First-principles data

harmonic transition-state theory on optB88-vdW//rev-vdW-DF2 gives the decomposition of adsorbed Ru(C6H6)(chd) to adsorbed Ru(C6H6) and adsorbed 1,3-cyclohexadiene on Ru(10-15) (chd: 1,3-cyclohexadiene) (remark: the same calculation in rev-vdW-DF2 missed its lab check on barriers; an adsorbate's ring lies on the surface, and has nearly left its metal; the barrier may be too low, as DFT didn't follow the whole path; DFT didn't follow the whole path) a log10 of the forward rate constant in s⁻¹ (200 °C) of 11.1, a log10 of the forward rate constant in s⁻¹ (300 °C) of 11.4 and a log10 of the forward rate constant in s⁻¹ (400 °C) of 11.6.